First-principles data

Crystal & Case & Method & Remark & Result \\
\hline
CH3C(O)O adsorbed on Ir(111) precovered with 9.7 O per nm² & 1.03 nm² cell & r2SCAN+rVV10//rev-vdW-DF2 & the same calculation in rev-vdW-DF2 missed its lab check on clean surfaces; the layer rearranges into a higher form than its reference, and a lower one may exist; the search may have missed a lower arrangement of the layer & formation energy w.r.t. CH4(g) + H2O(g) + H2(g) 2.14 eV; shift in adsorption energy vs. the clean surface (positive if weaker) 0.72 eV \\
adsorbed OBO on Rh(111) & - & rev-vdW-DF2 & this method missed its lab check & formation energy w.r.t. H2O(g) + BH3(g) + H2(g) -2.39 eV \\
one N atom replacing one O atom in amorphous In-Zn oxide (In:Zn atomic ratio 1:1) & at an O site originally bonded to In at 2.08 Å, In at 2.09 Å, In at 2.26 Å, In at 2.33 Å, Fermi level at the conduction band minimum, against ½N2 and ½O2 & DD-PBE0 & a learned potential made the glass; not checked against measurements, and a related check on crystals missed; a single hole may be bound too weakly; one site in one model & ΔEf (charge 0) 5.20 eV \\
Al(dmap) adsorbed on Al-terminated θ-CuAl2(001) & dmap: 1-dimethylamino-2-propoxide & r2SCAN+rVV10//rev-vdW-DF2 & the same calculation in rev-vdW-DF2 missed its lab check & formation energy relative to Al(s), CH4(g), H2O(g), NH3(g) and H2(g) 2.83 eV \\